formula; system; functional; initial length of the Cl–Si bond to the surface [Å]; QTAIM charge of the kicked Cl atom prior to the kick [e]
H-passivated Si(111) (initially one H per top-layer Si) with HCl added at a coverage of 3.5 nm⁻²; recoil ejection of Cl from the surface, topmost Cl, bonded to 1 surface Si atom, initial velocity along the outward normal, 1.15 nm² supercell, T = 0 K; r2SCAN; 2.04; -0.73